Simulation summary

Formula, Space group, System, Method, Remark, Result
"bare, unpassivated (110) RuAl", -, "surface Ru atom (bonded to 6 Al and 4 Ru, and to Si of the adsorbate; 0.1 Å above the adsorbate-free surface's top heavy atom; one of 2 alike) beside intact adsorbed SiF2, surface coverage 1.00 nm⁻²", r2SCAN on r2SCAN+rVV10 geometries, -, ground-state Bader charge of Ru -1.89 e; atoms-in-molecules (AIM) charge on Ru with the core vacancy present and its charge counted -1.74 e
Ru(0001) with a quarter monolayer of atomic oxygen adsorbed at hcp hollows in a (2×2) arrangement, -, "surface Ru atom (bonded to O and 9 Ru, and to Ru of the adsorbate; 1.1 Å below the adsorbate-free surface's top heavy atom; one of 3 alike) beside the adsorbed product of the step Ru(EtCp)2 → Ru(EtCp)* + EtCp*, surface coverage 0.99 nm⁻²", r2SCAN on r2SCAN+rVV10 geometries, the product may have lower forms, ground-state Bader charge of Ru 0.23 e; atoms-in-molecules (AIM) charge on Ru with the core vacancy present and its charge counted -0.08 e; full span of initial-state Ru 3d5/2 XPS shifts within the set of like atoms (highest − lowest) 0.11 eV
tantalum disilicide, "P6₂22, #180", "Ru diffusing by the vacancy mechanism, substitutional on the Ta site, paired with V_Ta", DFT-r2SCAN, -, Bader charge on Ru in the most stable configuration -0.65 e; Ru magnetic moment in the lowest-energy configuration 0.0 μ_B; relaxation volume in the lowest-energy state -10.1 Å3; shortest Ru-Si distance in the lowest-energy state 2.54 Å; shortest Ru-Ta distance in the lowest-energy state 3.21 Å
"amorphous SiO₂ with one OH group to six Si, containing one interstitial Ru atom", -, "net charge -1, mean of per-cell minimum-energy sites", DFT-r2SCAN, the glass is a bond-switching model, q_Bader(Ru) 0.23 e; M_tot 1 μ_B